Computed values

When the neutral point defect Se_Hg in CdHgSSe in P3m1, No. 156 (vs. pure elements, 36 atoms/cell) is calculated with PBE, the defect formation energy is 1.6 eV.